Relaxed structures from a DFT study of one N atom on free-standing graphene with a trivacancy

They can include metastable forms, forms that only their symmetry keeps from distorting, and reference structures, such as a clean host or a free molecule. Many lattices were held, and may come from another functional. Learned potentials proposed many of the starting structures, and made any amorphous part.

A sheet (69 C and 1 N atoms, net moment 3 μB), relaxed in r2SCAN+rVV10:
70
Lattice="14.7365 0 0 -7.3683 12.7622 0 0 0 14" pbc="T T F"
C 4.907 0.11 6.323
C 7.367 0.119 6.306
C 9.827 0.109 6.323
C 4.901 1.522 6.324
C 7.367 1.544 6.306
C 9.832 1.522 6.323
C 6.135 2.253 6.314
C 8.599 2.253 6.314
C 6.141 3.68 6.328
C 8.593 3.679 6.328
C 4.907 4.377 6.349
C 7.367 4.408 6.33
C 9.827 4.376 6.349
C 7.367 5.85 6.343
C 6.153 6.582 6.35
C 8.58 6.582 6.349
C -2.452 8.612 6.348
C 2.449 8.612 6.348
C -2.435 10.03 6.331
C -0.002 10.032 6.33
C 2.432 10.03 6.331
C -3.632 10.737 6.335
C -1.216 10.747 6.322
C 1.213 10.747 6.322
C 3.628 10.737 6.335
C -3.685 12.143 6.339
C 3.682 12.143 6.339
C -1.228 12.166 6.312
C 1.225 12.166 6.312
C 2.388 1.383 6.442
C 12.347 1.382 6.441
C 3.646 2.17 6.364
C 11.088 2.169 6.363
C 3.672 3.622 6.373
C 11.061 3.621 6.372
C -2.463 4.348 6.401
C 2.46 4.349 6.401
C -0.002 5.749 6.43
C -2.47 5.779 6.383
C 2.467 5.779 6.384
C 4.925 5.823 6.354
C 9.808 5.823 6.353
C -3.696 6.519 6.362
C -1.232 6.471 6.395
C 1.229 6.471 6.395
C 3.693 6.519 6.362
C -3.701 7.949 6.354
C -1.229 7.892 6.364
C 1.226 7.892 6.364
C 3.698 7.949 6.354
C 6.168 8.052 6.356
C 8.566 8.052 6.356
C -0.002 8.606 6.354
C -4.927 8.71 6.353
C 4.924 8.71 6.353
C 7.367 8.868 6.361
C -4.91 10.142 6.353
C 4.907 10.142 6.353
C 7.366 10.478 6.375
C -5.993 11.075 6.376
C 5.989 11.076 6.376
C -4.985 12.664 6.389
C 4.983 12.662 6.389
C -1.242 3.617 6.488
C 1.239 3.617 6.488
C -0.002 4.331 6.497
C -1.245 2.201 6.59
C 1.242 2.201 6.591
C -0.002 1.552 6.96
N -0.001 0.505 7.694

A sheet (69 C and 1 N atoms, net moment 1 μB), relaxed in r2SCAN+rVV10:
70
Lattice="14.7365 0 0 -7.3683 12.7622 0 0 0 14" pbc="T T F"
C 2.47 0.122 0.002
C 4.929 0.148 0.001
C 7.375 0.137 0.001
C 9.834 0.113 0.002
C 12.365 1.371 0.002
C 9.852 1.524 0.002
C 0.051 1.615 0.003
C 2.487 1.555 0.002
C 4.936 1.563 0.001
C 7.386 1.558 0.001
C -1.184 2.196 0.003
C 11.11 2.167 0.002
C 1.26 2.267 0.002
C 3.701 2.267 0.001
C 6.161 2.275 0.001
C 8.62 2.26 0.001
C -1.219 3.642 0.002
C 11.081 3.622 0.002
C 1.247 3.689 0.002
C 3.7 3.696 0.001
C 6.158 3.7 0.001
C 8.612 3.679 0.001
C -2.446 4.362 0.002
C 0.002 4.368 0.002
C 2.472 4.401 0.001
C 4.926 4.412 0.001
C 7.381 4.411 0.001
C 9.847 4.373 0.002
C -2.464 5.79 0.002
C -0.01 5.793 0.002
C 2.461 5.818 0.001
C 4.922 5.837 0.001
C 7.367 5.843 0.002
C 9.819 5.818 0.002
C -3.695 6.522 0.002
C -1.237 6.502 0.002
C 1.217 6.507 0.002
C 3.685 6.536 0.002
C 6.145 6.564 0.002
C 8.584 6.57 0.002
C -1.245 7.926 0.001
C 1.208 7.92 0.001
C -3.71 7.951 0.001
C 3.673 7.954 0.002
C 6.131 8.006 0.002
C 8.556 8.015 0.002
C -2.474 8.647 0.001
C -0.023 8.634 0.001
C 2.43 8.628 0.002
C -4.936 8.689 0.001
C 4.897 8.687 0.002
C 7.319 8.786 0.002
C 2.411 10.042 0.002
C -4.937 10.112 0.001
C -2.468 10.062 0.001
C -0.025 10.055 0.001
C 4.87 10.111 0.002
C 7.267 10.282 0.002
C 3.609 10.738 0.002
C -3.692 10.786 0.001
C -1.242 10.772 0.001
C 1.195 10.764 0.001
C -6.145 10.912 0.002
C 5.979 10.978 0.002
C 3.682 12.139 0.002
N -6.079 12.241 0.002
C -3.664 12.197 0.001
C -1.22 12.192 0.001
C 1.227 12.177 0.001
C 4.979 12.677 0.002

A sheet (69 C atoms), relaxed in r2SCAN+rVV10:
69
Lattice="14.7365 0 0 -7.3683 12.7622 0 0 0 14" pbc="T T F"
C 4.914 0.122 0.018
C 7.372 0.132 0.019
C 9.829 0.122 0.018
C 2.408 1.383 0.017
C 12.336 1.382 0.017
C 4.91 1.533 0.018
C 9.834 1.533 0.018
C 0.004 1.611 0.017
C 7.372 1.558 0.018
C -1.223 2.198 0.017
C 1.23 2.198 0.017
C 3.652 2.176 0.017
C 11.091 2.176 0.017
C 6.142 2.267 0.018
C 8.602 2.267 0.018
C -1.233 3.641 0.018
C 1.24 3.641 0.018
C 3.678 3.635 0.018
C 11.066 3.635 0.018
C 6.147 3.692 0.017
C 8.597 3.692 0.017
C 0.003 4.342 0.018
C -2.458 4.366 0.018
C 2.465 4.366 0.018
C 4.909 4.389 0.018
C 7.372 4.421 0.017
C 9.835 4.389 0.017
C -2.465 5.795 0.018
C 0.003 5.772 0.019
C 2.472 5.795 0.019
C 4.929 5.838 0.018
C 9.815 5.838 0.018
C 7.372 5.866 0.017
C -3.692 6.535 0.018
C -1.224 6.488 0.019
C 1.231 6.488 0.019
C 3.699 6.535 0.018
C 6.158 6.598 0.017
C 8.585 6.598 0.017
C -1.223 7.909 0.02
C 1.229 7.909 0.02
C -3.697 7.967 0.018
C 3.704 7.967 0.019
C 6.173 8.07 0.018
C 8.57 8.07 0.017
C -2.447 8.628 0.019
C 0.003 8.62 0.02
C 2.454 8.628 0.019
C -4.922 8.728 0.018
C 4.929 8.729 0.018
C 7.372 8.885 0.017
C -2.429 10.044 0.019
C 0.003 10.047 0.02
C 2.436 10.044 0.019
C -4.904 10.161 0.018
C 4.911 10.161 0.018
C 7.371 10.506 0.017
C -3.624 10.751 0.018
C -1.209 10.761 0.019
C 1.216 10.761 0.02
C 3.631 10.751 0.019
C -5.986 11.104 0.017
C 5.992 11.105 0.017
C -3.673 12.155 0.018
C -1.22 12.178 0.019
C 1.227 12.178 0.019
C 3.681 12.154 0.018
C -4.974 12.681 0.017
C 4.982 12.68 0.017
